We ran r²SCAN on the (101) surface of BaMgZn2 in Pnma and found that its WF is 2.39 eV.
We ran r²SCAN on the (001) Sr₃Nb₅O₁₅ surface in P4/mbm and found that its WF is 2.53 eV.
We ran r²SCAN on the (100) Pd₅AlSb surface in P4/mmm and found that its WF is 4.56 eV.
When the (11-20) surface of ZrNiIr in P63/mmc (no spin) is calculated with r²SCAN, the WF is 4.26 eV.
When the (310) surface of Ti3TlN in Pm-3m is calculated with r²SCAN, the WF is 3.79 eV.
We ran r²SCAN on the (110) surface of BaAu4Al4 in I4/m and found that its WF is 2.65 eV.
We ran PBEsol on the (221) V₃Fe surface in Pm3̄n (NM calculation) and found that its WF is 4.00 eV.
When the (111) HgCd₂ surface in I4/mmm is calculated with r²SCAN, the WF is 4.04 eV.